Computed values

At the PBE level, Sc2AlN3 (space group P-3m1) (remark: without LO-TO splitting) shows a highest zone-center phonon of 686 cm⁻¹.